Crystal	Symmetry	Functional	Result
tetragonal ScMg3Ag4	No. 123	r2SCAN	Re(ε) at 633 nm -8.5; optical dielectric constant (imaginary part, 633 nm) 16
triclinic AuInTe2	No. 2	HSE06	computed minimum direct band gap 1.19 eV; computed E_gap with SO coupling 0.67 eV; computed Eg^dir (with SOC) 1.13 eV
monoclinic Ag2Cr3NbS8	No. 5	r2SCAN	incompressibility 84 GPa
rhombohedral Sc8CP3Se4	No. 166	r2SCAN	Im ε_inter at ħω = 3 eV 8.1; Im ε_inter at ħω = 5 eV 10